First-principles data

r²SCAN gives YSr2F7 in #148 a D_calc of 4.41 g/cc, a ΔE vs. competing phases of 7 meV/atom and an E_coh of 5.74 eV atom⁻¹.

r2SCAN+U gives CrCuSrF6 in #2 a mean atomic volume of 13 Å^3/atom.

r²SCAN gives CoDyGe in #62 (remark: 4f moments left out) a net spin moment of 0.0 μ_B/atom.

HSE predicts that ruthenium tetraboride (RuB4) in #137 has a calculated Eg of 2.4 eV.

r²SCAN gives Ca9C2Sb2Te in #164 a mean atomic volume of 27 Å^3/atom.

r²SCAN gives the (100) surface of LuTaRu4Sn2 in P4/mmm a surface energy σ of 2.0 J/m2.

r2SCAN+rVV10 predicts that Pt2O5Se in #11 has a D_calc of 8.86 g/cc, a ΔE vs. competing phases of 84 meV/atom and an E_coh of 4.25 eV atom⁻¹.

r²SCAN predicts that a (10-10)-oriented Pd3NiS surface in #167 (no spin) has an electron work function of 5.0 eV.

BEEF-vdW against the same mixture relaxed again gives WIr2O7 in #2 (compare: mixture) a BEEF-vdW decomposition energy ΔEd (compound minus competing-phase mixture) of 88 meV/atom.

r2SCAN0 gives LaNa5O4 in #59 a net spin moment of 0.0 μ_B/atom.

r2SCAN+rVV10 gives Cu2Ge2Te3 in #166 a calculated direct band gap of 0.66 eV.

r²SCAN predicts that Ir6NiGe14 in #229 has a D_calc of 11.06 g/cc, a ΔE vs. competing phases of 99 meV/atom, an E_coh of 5.00 eV atom⁻¹ and a density of states at the Fermi energy of 0.07 per eV per atom.

r²SCAN gives CrScFeYN4 in #65 a heat of formation of -1.3 eV atom⁻¹.

r²SCAN predicts that Sc2TaC2 in P-3m1 has a net spin moment of 0.0 μ_B/atom.

a learned potential, on a structure that the potential relaxed and DFT didn't predicts that Hf3CrN5 in #156 has a volume after relaxation with a machine-learning interatomic potential instead of DFT of 12.55 Å^3/atom, an E_f (MLIP energy and geometry, not DFT-relaxed) of -1.295 eV atom⁻¹ and a MLIP energy above competing phases (MLIP-relaxed structure, no DFT relaxation) of 216 meV/atom.

r²SCAN predicts that Be2Ni in #164 has a heat of formation of -0.3 eV atom⁻¹.

HSE predicts that Pt2K2Rb7C4I5 in #12 has a calculated Eg of 1.8 eV.

r²SCAN predicts that HgCa6O8 in #225 has a heat of formation of -2.6 eV atom⁻¹.

r²SCAN gives a (111)-oriented IrMn7 surface in #225 a surface energy σ of 1.8 J/m2.

r²SCAN gives niobium(III) oxide (Nb2O3) in #167 a D_calc of 6.68 g/cc.

r²SCAN predicts that Ag2W5Mg3 in #123 has a net spin moment of 0.0 μ_B/atom.

r²SCAN predicts that Fe3CoSi4 in R3 has a maximum atomic magnetic moment μ_max of 1.14 μB, a μ_0M_s of 0.43 T, an absolute spin polarisation at the Fermi level of 71 % and a lowest energy among non-FM spin configurations, referenced to FM of 29 meV per magnetic atom.

r²SCAN gives the (111) surface of TiVCrC in P4/nmm a surface energy σ of 2.4 J/m2.

r2SCAN+U predicts that Ag2MoO5 in I41/a has a maximum atomic magnetic moment μ_max of 0.35 μB, a μ_0M_s of 0.00 T and a lowest energy among non-FM spin configurations, referenced to FM of -18 meV per magnetic atom.